Calculated properties

Calculations on a S-on-O substitution next to H at an interstitial site in alpha-quartz silica in P3₂21, No. 154 (spin-polarized, total moment 1 μB at charge state +2 and 0 μB at charge state +1, not the lowest-energy structure but a metastable one at charge state +1) with DD-r2SCAN (remark: the same atoms are lower as another defect; the pair isn't bound at some charges; such values missed their lab check) yield an emission linewidth at 0 K for electron capture by the +2 charge state of 0.62 eV.
With HSE06 hybrid DFT, we obtain for an As-on-Si substitution next to a Si-site vacancy in 4H-silicon carbide in P6₃mc, No. 186 (Si h site and Si k site, spin polarization 2 μB at q=+1, 3 μB at q=0, metastable atomic arrangement at q=+1) (remark: the same atoms are lower as another defect; may be a broken-symmetry spin state; the spin is unsure; such values missed their lab check) an emission linewidth at 0 K for electron capture by the +1 charge state of 0.31 eV and an emission linewidth at 0 K for hole capture by the 0 charge state of 0.32 eV.
With r2SCAN meta-GGA, we obtain for a Si-on-Hf substitution next to an O-site vacancy in ordered Hf₀.₅Zr₀.₅O₂ in Pc, No. 7 (O position, neighbour shell 2 Hf + 2 Zr averaging 2.19 Å, spin moment 1 μB at q = +1, 0 μB at q = 0, metastable at q = 0) (remark: one charge is never the lowest (negative U); the host also self-traps holes; such values missed their lab check) an emission linewidth at 0 K for hole capture by the 0 charge state of 0.48 eV.
With HISS, we obtain for a Ga-on-Al substitution next to a N-site vacancy in wurtzite aluminum nitride in P6₃mc, No. 186 (total magnetization (μB): 1 for q = +2, 0 for q = +1) (remark: such values missed their lab check) an emission linewidth at 0 K for electron capture by the +2 charge state of 0.54 eV.
With DD-r2SCAN, we obtain for a W-on-Hf substitution next to an O-site vacancy in monoclinic hafnium oxide (at the O site with 3 Hf neighbors (average distance 2.08 Å), spin moment 1 μB in the +3 charge state and 2 μB in the +2 charge state) (remark: the spin is unsure; the pair isn't bound at some charges; the host also self-traps holes; such values missed their lab check) an emission linewidth at 0 K for hole capture by the +2 charge state of 0.55 eV.
With HSE06 hybrid DFT, we obtain for a Hg-on-Al substitution in α-alumina in R-3c, No. 167 (total magnetization (μB): 1 for q = 0, 0 for q = -1) (remark: such values missed their lab check) an emission linewidth at 0 K for electron capture by the 0 charge state of 0.58 eV.
With r2SCAN meta-GGA, we obtain for Ge on Y's site in cubic Y2O3 in Ia-3 (on the Y site with 6 O neighbours at a mean 2.28 Å, net spin 0 μB at charge -1 and 1 μB at charge -2, in a metastable form at charge -1) (remark: one vibration describes it poorly; the host also self-traps holes; such values missed their lab check) an emission linewidth at 0 K for hole capture by the -2 charge state of 0.42 eV.
Calculations on a substitutional Be dopant next to a substitutional O dopant in carbon in Fd-3m, No. 227 (total magnetization (μB): 1 for q = -1, 0 for q = -2) with DD-r2SCAN (remark: such values missed their lab check) yield an emission linewidth at 0 K for electron capture by the -1 charge state of 0.28 eV and an emission linewidth at 0 K for hole capture by the -2 charge state of 0.34 eV.
With DD-r2SCAN, we obtain for a P-on-O substitution in β-gallium oxide in C2/m, No. 12 (O site in a shell of 3 Ga, mean radius 1.91 Å, charge states +1 and 0 with net moments of 0 μB and 1 μB respectively, the +1 state being metastable) (remark: a lower electronic state was found; one charge is never the lowest (negative U); one vibration describes it poorly; the host also self-traps holes; such values missed their lab check) an emission linewidth at 0 K for hole capture by the 0 charge state of 0.39 eV.
Calculations on a Ru-on-In substitution in bixbyite indium oxide in Ia-3, No. 206 (at the In site with 6 O neighbors (average distance 2.18 Å), spin moment 3 μB in the +2 charge state and 2 μB in the +1 charge state) with DD-r2SCAN (remark: such values missed their lab check) yield an emission linewidth at 0 K for electron capture by the +2 charge state of 0.46 eV.
With r2SCAN meta-GGA, we obtain for Ta at an interstitial site in beta-silicon nitride in P6₃/m, No. 176 (total magnetization (μB): 2 for q = +3, 3 for q = +2) (remark: such values missed their lab check) an emission linewidth at 0 K for electron capture by the +3 charge state of 0.49 eV.
With DD-r2SCAN, we obtain for a Ge-on-Ga substitution next to a Ga-site vacancy in wurtzite gallium nitride (total magnetization (μB): 2 for q = 0, 1 for q = -1) (remark: such values missed their lab check) an emission linewidth at 0 K for electron capture by the 0 charge state of 0.42 eV.